DFT results

When W3Mo5 in Imm2 (using the Nb3Mo5 cell parameters) is calculated with HISS, the average DOS within approximately ±0.2 eV of the Fermi level is 0.364 states/eV per atom.

When Ti4MoCu3 in P4/mmm is calculated with DFT (r2SCAN), the average DOS within approximately ±0.2 eV of the Fermi level is 0.784 states/eV per atom, the spin polarisation of the electronic states near the Fermi level is 0.37 % and the largest single-site spin moment (m_max) is 0.758 μB.

When Au2Ag6Bi in Immm is calculated with DFT (LDA) (remark: doubtful), the average DOS within approximately ±0.2 eV of the Fermi level is 0.266 states/eV per atom.

We ran HSE12 on TaS2 (tantalum(IV) sulfide) in R-3m and found that its average DOS within approximately ±0.2 eV of the Fermi level is 0.384 states/eV per atom.

We ran DFT-PBEsol on NiAs-type scandium monotelluride ([11-20] axis strained uniaxially by -0.8%) and found that its average DOS within approximately ±0.2 eV of the Fermi level is 0.803 states/eV per atom, its elastic strain energy is 0.424 meV per atom and its uniaxial normal stress (compression negative) is -0.567 GPa.

We ran WC on Ta2Se3 in P2_1/m (+3% (001) biaxial strain) and found that its average DOS within approximately ±0.2 eV of the Fermi level is 0.440 states/eV per atom.

We ran MN12-SX on Hf2NbAl in Cmcm ([001] axis strained uniaxially by -3%) and found that its average DOS within approximately ±0.2 eV of the Fermi level is 0.541 states/eV per atom.

We ran DFT (r2SCAN) on PuRh3 in Pm-3m (+1.2% (111) biaxial strain) and found that its average DOS within approximately ±0.2 eV of the Fermi level is 2.552 states/eV per atom, its mean carrier speed at the Fermi energy is 1.594 10⁵ m/s, its elastic strain energy is 4.339 meV per atom and its mean in-plane normal stress in the tension-positive convention is 3.569 GPa.

We ran WC on Ti2CoNiSi2 in R3m and found that its average DOS within approximately ±0.2 eV of the Fermi level is 0.675 states/eV per atom.

We ran vdW-DF on Sc2PtCu2 in I4/mmm and found that its average DOS within approximately ±0.2 eV of the Fermi level is 0.400 states/eV per atom.

When VMoPt8 in P4/m is calculated with DFT-PBEsol, the average DOS within approximately ±0.2 eV of the Fermi level is 1.093 states/eV per atom, the Voigt–Reuss–Hill shear modulus is 118.4 GPa, the Hill Young's modulus E_H is 312.6 GPa, the elastic stiffness constant C11 is 430.9 GPa, the elastic stiffness constant C12 is 203.1 GPa and the elastic stiffness constant C13 is 232.4 GPa.

When WTa5Ag2 in P-4m2 is calculated with HISS, the average DOS within approximately ±0.2 eV of the Fermi level is 0.944 states/eV per atom.

When Ti5Ni3 in P4/mmm is calculated with DFT-PBEsol, the average DOS within approximately ±0.2 eV of the Fermi level is 1.097 states/eV per atom.

When CoPt3Ni2Si3 in Imm2 (uniaxially strained by +1.5% along [001], zero transverse strain) is calculated with DFT-PBEsol, the average DOS within approximately ±0.2 eV of the Fermi level is 0.712 states/eV per atom, the elastic strain energy is 3.038 meV per atom and the uniaxial normal stress (compression negative) is 4.649 GPa.

We ran HISS on Ta5Cr3 in P4/mmm (on the lattice of Ta5Mo3) and found that its average DOS within approximately ±0.2 eV of the Fermi level is 0.844 states/eV per atom.

We ran optB88-vdW on TiAgGa in P6_3/mmc and found that its average DOS within approximately ±0.2 eV of the Fermi level is 0.937 states/eV per atom.

When T′-phase lanthanum cuprate is calculated with optB88-vdW+U, the average DOS within approximately ±0.2 eV of the Fermi level is 0.227 states/eV per atom.

When Ca2Au5Al2 in P4/mmm (+1% (100) biaxial strain) is calculated with SG4 (remark: doubtful), the average DOS within approximately ±0.2 eV of the Fermi level is 0.405 states/eV per atom.

We ran DFT-PBEsol on Ni2CuSn in Fm-3m (-3% (111) biaxial strain) and found that its average DOS within approximately ±0.2 eV of the Fermi level is 0.513 states/eV per atom, its mean carrier speed at the Fermi energy is 6.375 10⁵ m/s, its elastic strain energy is 24.88 meV per atom and its mean in-plane normal stress in the tension-positive convention is -10.51 GPa.

We ran hybrid DFT (HSE06) on Y4CNS2 in P2/m (+1.6% biaxial strain in the (001) plane) and found that its average DOS within approximately ±0.2 eV of the Fermi level is 0.193 states/eV per atom, its elastic strain energy is 7.077 meV per atom and its mean in-plane normal stress in the tension-positive convention is 3.878 GPa.

We ran DFT (r2SCAN) on LaLu2Co2B2O3 in I4/mmm and found that its average DOS within approximately ±0.2 eV of the Fermi level is 0.266 states/eV per atom.

We ran DFT (r2SCAN) on SrIn3 in Pm-3m (remark: doubtful) and found that its average DOS within approximately ±0.2 eV of the Fermi level is 0.498 states/eV per atom and its mean carrier speed at the Fermi energy is 8.386 10⁵ m/s.

We ran DFT-PBEsol on In2GaSbN4 in Amm2 (using the In2GaAlN4 cell parameters) and found that its average DOS within approximately ±0.2 eV of the Fermi level is 0.268 states/eV per atom.

When a sheet of SnTiS2Se2 is calculated with DFT (LDA), the average DOS within approximately ±0.2 eV of the Fermi level is 0.162 states/eV per atom.